DFT results

compound & space group & system & method & remark & result \\
\hline
gas-phase SiFCl₃ fragmenting into SiCl₃ and atomic fluorine & - & - & r2SCAN-D4//ωB97X-D3(BJ) & not checked against measurements & BDE(0 K) 6.43 eV \\
monoclinic HfO2 & P21/c & La on Hf's site, charge +2, spin 3/2, about C1 symmetry, nucleus: La with 7 O at 2.34 to 2.42 Å, part of the defect, 4.31 Å from the atom with the most spin & DD-PBE0 on HSE06 geometries & a lower, rearranged state exists; the isotropic part lacks core polarization & isotropic hyperfine constant a_iso of ¹³⁹La 67.6 MHz; anisotropic ¹³⁹La hyperfine coupling constant b (A∥ = a + 2b) -10.0 MHz \\
NaCl-type Al₀.₇₅Sc₀.₂₅N with Lu substituting 2.08% of the cations & - & relaxed lattice parameters and positions (zero stress), one Al₃₅Sc₁₂LuN₄₈ SQS, no configurational averaging & HSE06 on r2SCAN+rVV10 geometries & this method missed its lab check & theoretical band gap (counting any defect levels) 2.70 eV \\
Hf₂Si₂O₅N₂ in the amorphous state & - & reaction Si-O + H2O → Si-OH + H-O of one molecule with one Si-O bond, at one 1.7 Å bond picked as typical, with the attacked Si bonded to 3 O and 1 N, and the leaving O to 2 Si and 1 Hf at angles of 121° and 127° to the bond, in the product & r2SCAN+rVV10 & a learned potential made the glass; other bonds change too & QTAIM charge of the attacked Si center 3.17 e; Bader charge q(O) of the leaving atom -1.49 e; Bader charge on the O atom of the molecule -1.44 e; net Bader charge on the transferring H 0.69 e \\
bare Mo(110) & - & surface Mo atom (bonded to 10 Mo, and to 2 Cl and Mo of the adsorbate; 0.1 Å above the adsorbate-free surface's top heavy atom) beside the adsorbed product of the step MoOCl4 → MoOCl3* + Cl*, coverage 0.89 per nm² & r2SCAN ΔSCF on r2SCAN+rVV10 geometries & its lab check passed, but had no case like this; the product may have lower forms & EB(Mo 3d5/2) (EF = 0, calibrated to one experimental line) 227.85 eV; Mo 3d5/2 CLS relative to the substrate component -0.04 eV; Mo 3d5/2 initial-state shift vs. the substrate line 0.06 eV; Mo 3d5/2 XPS shift due to final-state effects, measured from the substrate's own peak -0.10 eV \\
InGaZnO₄ in the amorphous state & - & O atom (bonded to 2 In and 2 Ga; 2.44 Å from the defect) at an O vacancy (charge 0; the missing O was bonded to 1 In, 1 Ga and 1 Zn; nearest metals In at 1.8 Å, Zn at 1.9 Å, Ga at 2.3 Å, In at 2.9 Å and In at 3.5 Å) & r²SCAN & not checked against measurements; a learned potential made the glass; with the core hole its sign may differ & initial-state O 1s binding energy relative to the average for oxygen in the defect-free film 0.42 eV; ΔEB(O 1s, initial state) with respect to the same site in the defect-free cell 0.28 eV \\
wurtzite AlN co-doped with Zn (16.7% of cation sites) and Si (16.7% of cation sites) & - & zero stress, single Al₃₂Zn₈Si₈N₄₈ SQS, monodomain state & r2SCAN+rVV10 & not checked against measurements & piezoelectric coefficient e33 1.19 C/m²; piezoelectric coefficient e31 -0.52 C/m²; piezoelectric coefficient e15 -0.31 C/m²; effective thin-film piezoelectric coefficient e31,f -0.85 C/m² \\
amorphous Al₂O₃ with 7.2 OH/nm² & - & reaction Ru(tmm)(CO)3 → Ru(tmm)(CO)2* + CO (Ru(tmm)(CO)3 = tricarbonyl(trimethylenemethane)ruthenium) at a full inhibitor layer of (dimethylamino)trimethylsilane (bound by SiMe3(NMe2) + H* → SiC3H9* + C2H7N; 2.7 per nm²), less one molecule per cell,, 1.11 nm² slab cell, gas phase at 10 Pa & transition-state theory on ωB97M-V//r2SCAN+rVV10 & not checked against measurements; one patch of a glass that a learned potential made; the slab has a lower form; with estimated vibrations & Arrhenius activation energy of the surface reaction starting from the adsorbed state at 250 °C 1.48 eV; log k (base 10, k in s⁻¹) for the surface reaction from the adsorbed state at 250 °C -1.2; log10(k_−1/s⁻¹) for the reverse step at 250 °C 10.8; log10 of the fraction of impinging molecules that react at 250 °C -11.7 \\
a-In–Ga–Zn–O with cation ratio In:Ga:Zn = 1:3:2 & - & O atom (neighbours Zn at 1.93 Å (which has 5 O), In at 2.10 Å (6 O), In at 2.12 Å (6 O)), melt-quench model no. 3, without defects, 1 eV smearing, energy calibration from the experimental ZnO peak position & r2SCAN with a full core hole & such values missed their lab check; a learned potential made the glass & onset energy of the oxygen K-edge NEXAFS spectrum at the 0.25 Mb level 531.26 eV; O K-edge XAS centroid (528–548 eV) 538.21 eV; 1st peak energy in O K-XANES (of 4 peaks) 532.7 eV; E_peak (O K-edge XAS, 2nd of 4 peaks) 536.9 eV; O K-edge absorption peak energy (3rd of 4 peaks) 539.8 eV; O K-edge NEXAFS peak position (4th of 4) 543.5 eV \\
gas-phase reaction SbEt3 → SbEt2 + Et & - & - & ωB97M(2)//PBE0-D3(BJ) & - & BDE_298 241.8 kJ mol⁻¹ \\
5-atom In cluster on Ru(0001), with a full layer of H in fcc hollows & - & adsorbed without reacting with the surface & RPBE & the same calculation in r2SCAN+rVV10 missed its lab check; a larger cell may hold a lower, longer shape & energy of the heaped or upright form less the flat-lying form 0.32 eV \\
wz-AlN with a cation-site In concentration of 16.7% & - & single-domain (0001) epitaxial film, +3% biaxial strain, alloy modeled by one Al₄₀In₈N₄₈ SQS & PBEsol & the same calculation in r2SCAN+rVV10 missed its lab check & effective piezoelectric coefficient d33,f of a clamped film along the film normal 7.62 pm/V \\
α-cristobalite SiO2(101) with 4.9 single silanols per nm² & - & etch step (*O)Si(CH3)3 + HF(g) + NH3(g) → *OH + NH3(g) + SiF(CH3)3(g) (HF breaking the last Si-O back bond, with NH3 as the proton's relay), 1.63 nm² cell & r2SCAN+rVV10 & other bonds change too & position of the slab's highest occupied electronic level after the step and loss of any gaseous product (vacuum level set to zero) -7.95 eV; lowest unoccupied orbital energy ε_LUMO of the slab relative to E_vac (post-step, any volatile product removed) -1.40 eV; dipole moment change Δμz per cell (z pointing out of the surface, after minus before the step, any volatile product removed) -0.01 e Å \\
CF₄ on a chlorinated rutile TiO₂(110) slab with 2.6 terminal and 2.6 bridging Cl per square nanometre & - & molecular adsorbate, areal density 0.87 nm⁻² & ωB97M-V//r2SCAN+rVV10 & not checked against measurements; depends on the slab's thickness & ΔE_ads (negative means binding) -0.49 eV \\
Cl-decorated O vacancy near the interface of amorphous SiO₂ on amorphous InGaZnO₄ (interface model 2) & - & a-SiO₂ side of interface 1, d = 1.7 Å & r²SCAN & one site in one model; not checked against measurements & detachment energy of chlorine as a free atom, with the charge state staying at 0 3.18 eV \\
Si(100)-(2×1) with two Cl atoms per dimer, one at each end & - & reacted Sn(NMe2)4 (split into C4H12Cl2N2Sn (with Cl2 from the slab, with no bond to the surface) and 2 × C2H6N (on Si)), adsorbed at a surface density of 0.85 × 10¹⁴ per cm² & r2SCAN on r2SCAN+rVV10 geometries & other products may be lower & vacuum level (VL) shift due to the adsorbate, referenced to the adsorbate-free surface -0.71 eV \\
amorphous In-Ga-Zn oxide (In:Ga:Zn = 4:1:1) & - & O atom (neighbours Ga at 1.82 Å (which has 3 O), In at 2.15 Å (5 O), In at 2.24 Å (6 O), In at 2.37 Å (6 O); 4.18 Å from the defect) at an O vacancy holding one H (charge 0; as H on metal; the missing O was bonded to 3 In and 1 Ga; nearest metals In at 2.1 Å, In at 2.4 Å, Ga at 2.6 Å, In at 3.0 Å and In at 3.0 Å) & r²SCAN & not checked against measurements; a learned potential made the glass; this form is never the stable one in HSE06 & ¹⁷O isotropic hyperfine coupling constant -29.7 MHz; ¹⁷O hyperfine tensor eigenvalue closest to zero -18.9 MHz; ¹⁷O hyperfine coupling Ayy (intermediate-magnitude principal value) -19.2 MHz; largest-magnitude ¹⁷O A-tensor principal component -51.0 MHz \\
Al₇GaN₈ & Cm, no. 8 & O at the N position (ON), at the 4b lattice site of an ordered alloy, with 3 aluminum and 1 gallium neighbours averaging 1.90 Å from the site, grown to favour this defect most, with oxygen at a chemical potential of -4.21 eV and nitrogen at -1.3 eV, taking the pure elements as zero & r2SCAN with HSE06 band edges & not checked against measurements & E_form at the VBM (q = -2) 13.16 eV \\
Ni & - & single vacancy (VNi) & RPBE & - & ΔM_tot (defective minus pristine cell) -0.6 μB \\
Rh & Fm-3m, no. 225 & S_Rh at the (111) CTB & RPBE on r2SCAN geometries & not checked against measurements; a lower structure may be missing & ΔE_seg (site adjacent to the fault plane, nearest position, negative = segregation favored) -0.089 eV \\
Hf₀.₅Zr₀.₅O₂ + 6.25 at.% La (cation basis), orthorhombic Pbca, antipolar, with 1.56% of O sites empty to balance the dopant charge & - & Hf₁₅Zr₁₅La₂O₆₃ SQS supercell, one configuration, matched to the polar phase's (001) plane at -3% biaxial strain, own lowest-energy orientation & LDA & not checked against measurements & energy referenced to the polar Pca21 film -76.1 meV per formula unit \\
ZrHfO₄ & Pc, no. 7 & N at the O position (NO), polar orthorhombic phase, Hf and Zr in alternate (001) planes, charge 0, spin 1/2, on the O site with 2 Hf and 1 Zr at a mean 2.11 Å, about C1 symmetry, nucleus: O with 2 Hf at 2.13 to 2.26 Å and 2 Zr at 2.13 to 2.28 Å, 2.84 Å from the atom with the most spin & HSE06 & this charge is never the stable one & ¹⁷O A-tensor eigenvalue of smallest magnitude -3.05 MHz; ¹⁷O A-tensor eigenvalue of intermediate magnitude -3.11 MHz; ¹⁷O principal hyperfine coupling constant (largest in magnitude) -14.6 MHz; core-polarisation term of the isotropic ¹⁷O HFCC 2.92 MHz \\
gaseous Ir(iPr-amd)(CO)2 & - & name: dicarbonyl(N,N'-diisopropylacetamidinato)iridium & ωB97M-V//ωB97X-D3(BJ) & - & N 2p character of the vertically ionized orbital 70 %; Ir 5d character of the vertically ionized orbital 15 %; C 2p character of the vertically ionized orbital 8 %; RMS radius of the vertically ionized orbital 2.0 Å \\
gaseous Ge(OH)(acac)⁺ & - & doublet, cation of: (acetylacetonato)(hydroxo)germanium & ωB97X-D3(BJ) & - & zero point energy (ZPE) 3.462 eV \\
the aqueous conversion of [MoO3(C2H4NO2)(H2O)]⁻ (distorted octahedral, singlet, ligand bound by 1 amine N and 1 carboxyl O) to [MoO2(C2H4NO2)(OH)2]⁻ (octahedral, singlet, ligand bound by 1 amine N and 1 carboxyl O) & - & balanced by liquid water; ligand, in any protonation state: glycinate & LC-ωPBE-D3(BJ)/SMD//B3LYP-D4 with no outer waters & not checked against measurements & standard free energy change ΔG° at 25 °C 4.7 kJ mol⁻¹ \\
gas-phase reaction Hf(CH3)2Cp2 + cyclo[OSiH2OSiH2OSiH2OSiH2] → Hf(OSiH2OSiH2OSiH2OSiH2CH3)(CH3)Cp2 & - & second reactant: a molecular model of a siloxane ring of four Si; surface modeled: silica & ωB97X-D3(BJ) & - & S(TS) − S(separated reactants) at 298 K and 1 bar on the singlet spin surface -249.9 J/(mol K); ZPE contribution to ΔH‡ relative to the separated reactants on the singlet surface 17.3 kJ mol⁻¹ \\
gas-phase dissociative electron attachment e⁻ + Mg(NEtMe)(OH) → Mg(OH)⁻ + NEtMe & - & - & ωB97M-V//ωB97X-D3(BJ) & not checked against measurements & reaction threshold energy from thermochemistry at 0 K 1.77 eV \\
the aqueous cleavage of the Si-Si bond of Si(OH)3-SiH3 (a cluster model of silicon) by F⁻ & - & 4 further explicit waters, etchant at 1 mol/L, associative path & ωB97M-V/C-PCM//B3LYP-D4 & this method missed its lab check & ΔG‡ at 25 °C (maximum rise in G from the reactants or any prior minimum) 34.3 kJ mol⁻¹; lg(k/s⁻¹) per bond from Eyring theory at 25 °C and c(etchant) = 1 mol/L 6.8 \\
amorphous Si₃N₄ surface with 4.3 NH₂ nm⁻² and 4.3 NH nm⁻² & - & reaction N-[C3H7Cl2Si]* + Ru(EtCp)2 → N-Ru(EtCp)* + [C3H7Cl2Si]EtCp (Ru(EtCp)2 = bis(ethylcyclopentadienyl)ruthenium) at a full inhibitor layer of trichloro(propyl)silane (bound by Si(nPr)Cl3 + H* → SiC3H7Cl2* + HCl; 2.6 per nm²), 1.16 nm² supercell & optB88-vdW//r2SCAN+rVV10 & not checked against measurements; from a constrained structure, not a true saddle; its edge-sharing tetrahedra may be unusually reactive; one patch of a glass that a learned potential made; the slab has a lower form & ΔE‡ relative to the separated reactants 5.05 eV; activation barrier from the adsorbed state 6.23 eV \\
gaseous CH2SiMe3 & - & name: trimethylsilylmethyl radical & binary-encounter-Bethe (BEB) theory on Hartree-Fock orbitals with an ωB97M-V threshold & - & maximum of the total ionization cross section σ_ion(E) for electron collisions 14.6 Å² \\
(111)-oriented bixbyite In₂O₃ with 1.7 oxygen atoms per nm² of its clean surface exchanged for chlorine at 2 Cl per O & - & removal of one surface atom as InCl3(g), 1.78 nm² surface cell & RPBE//r2SCAN+rVV10 & not checked against measurements; an upper bound & ΔE_removal at the most favorable site found, with any ligands drawn from the surface 3.10 eV \\
AlPt & P2₁3, no. 198 & off-center C on the Al site & PBEsol & not checked against measurements & E_f − E_f,min for C sites, Pt-rich limit bounded by zero native defect formation energy 0.00 eV; E_f − E_f,min for C sites, Al-rich limit bounded by zero native defect formation energy 2.03 eV; relative formation energy of C (most stable site = 0) at chemical potentials midway between the two limits 0.80 eV \\